{"formula": "isolated slab with 2 metal-atom layers built from bulk Fm-3m ZrO2 in the (100) orientation", "case": "uncovered surfaces, symmetry kept fixed", "xc": "HSE06 on r2SCAN+rVV10 geometries", "remark": "not checked against measurements", "ΔE_bulk of the parent phase relative to the m-phase (P21/c) [meV per cation]": 169.9}
{"formula": "slab model of the orthorhombic Pca21 Hf0.5Zr0.5O2 (010) surface (free-standing, 6 cation layers)", "case": "polarization along c, alternating Hf/Zr cation planes, 1×2 cell, bare surfaces", "xc": "HSE06 on r2SCAN+rVV10 geometries", "remark": "not checked against measurements", "ΔE_bulk of the parent phase relative to the m-phase (P21/c) [meV per cation]": 66.5}
{"formula": "a free-standing (101) film of 5 cation layers cut from tetragonal (P42/nmc) HfO2", "case": "indexed on a 3.6 × 3.6 × 5.2 Å cell, with 3 HCl taken up on each face per 45 Å² cell", "xc": "r2SCAN+rVV10", "remark": "not checked against measurements", "ΔE_bulk of the parent phase relative to the m-phase (P21/c) [meV per cation]": 127.8}